Simulation summary

r2SCAN+D4 gives monoclinic F3O5P3 (Cm) an E_latt of 85.2 kJ/mol and a lattice energy without dispersion correction of 44.6 kJ/mol.

r2SCAN+U gives tetragonal F6FeKPd (P4/nmm) a volume per atom of 15 Å³/atom.

r2SCAN meta-GGA gives monoclinic RbSn (C2/c) a net spin moment of 0.0 μB per atom.

r2SCAN meta-GGA gives orthorhombic MgN2Sn (Pmc2_1) a volume per atom of 14 Å³/atom.

r2SCAN+U gives monoclinic Mn7O12V (C2/c) a formation enthalpy of -2.1 eV per atom.

In the lab, SnSe (orthorhombic distorted rocksalt) shows a band gap of 0.9 eV. DFT (PBE) gives SnSe (Cmcm) a calculated VBM–CBM gap of 0.3 eV.

r2SCAN+U+rVV10 gives hexagonal CrCsF4 (P-62m) a net spin moment of 0.0 μB per atom.

DFT (PBE) predicts that TiNb (Pm-3m) has a volume per atom of 17 Å³/atom.

r2SCAN meta-GGA gives cubic C4TaTi3 (Pm-3m) a formation enthalpy of -1.0 eV per atom.

r2SCAN meta-GGA gives rhombohedral As2Cs4Zn (R-3m) a net spin moment of 0.0 μB per atom.

DFT (PBE) gives NaMgH3 (Pnma) a calculated density of 1.49 g/cm³, a formation energy ΔEcp relative to the most competing phases of -22 meV atom⁻¹ and a cohesive energy of 2.09 eV per atom.

r2SCAN meta-GGA predicts that tetragonal AsMn2Ni2Sb (I-42d) has a site magnetic moment (max.) of 3.78 μ_B, a saturation magnetization of 0.99 T, an abs((N_↑ − N_↓)/(N_↑ + N_↓)) at EF of 69 % and an energy change from FM to the most stable non-FM ordering of 171 meV per magnetic atom.

r2SCAN+U gives brownmillerite-type Fe2O5Sr2 (Ima2) a calculated density of 4.98 g/cm³.

r2SCAN meta-GGA gives trigonal O8Rb3V3 (P-3m1) a net spin moment of 0.0 μB per atom.

r2SCAN meta-GGA gives monoclinic Ca2MnO6Tc (C2/m) a calculated density of 4.98 g/cm³, a formation energy ΔEcp relative to the most competing phases of 22 meV atom⁻¹ and a cohesive energy of 5.58 eV per atom.

r2SCAN meta-GGA predicts that tetragonal CaH4V (P4/mmm) (no spin) has a calculated density of 3.09 g/cm³, a cohesive energy of 2.99 eV per atom and a D(EF) of 0.28 per eV per atom.